Computed values

According to BEEF-vdW, a slab cut parallel to the (110) plane of Ti$_{3}$W$_{2}$Zn (film thickness ~9 Å) has an E$_{vac}$ − E$_{F}$ of 4.8 eV. According to r²SCAN, a (010)-oriented La$_{2}$AlSi surface [P2$_{1}$/m] (12.2-Å-thick slab) has an E$_{vac}$ − E$_{F}$ of 2.9 eV. At the rev-vdW-DF2 level, a slab cut parallel to the (001) plane of MoIrAl (~11 Å thick ({10-10} of the parent hexagonal lattice), outermost Al replaced by Ru) shows an E$_{vac}$ − E$_{F}$ of 5.2 eV. At the HSE06 level, a slab cut parallel to the (101) plane of Th$_{2}$Ge (about 12 Å thick, with gallium in place of the outermost germanium) shows an E$_{vac}$ − E$_{F}$ of 3.0 eV. At the r²SCAN+SOC level, a neutral Se vacancy (site 1 of 3) in a sheet of V2Se3 (30-atom cell) shows an E$_{vac}$ − E$_{F}$ of 5.2 eV. According to r²SCAN+rVV10, a (110)-oriented MgRuCoSi surface [F$\bar{4}$3m] (8.2-Å-thick slab) has an E$_{vac}$ − E$_{F}$ of 4.3 eV. According to HSE06, a (001)-oriented theta-CuGa$_{2}$ surface (5.8-Å-thick slab) has an E$_{vac}$ − E$_{F}$ of 4.4 eV. At the PBEsol level, a (110)-oriented CrNi$_{5}$Zn$_{4}$ surface [P4/mmm] (7.3-Å-thick slab) shows an E$_{vac}$ − E$_{F}$ of 4.7 eV.